Formula, Symmetry, Functional, E_f [eV/atom]
tetragonal Fe₅Pt₂PdNi₂, "P4/mmm, No. 123", PET-OMat-S (machine-learned potential), -0.1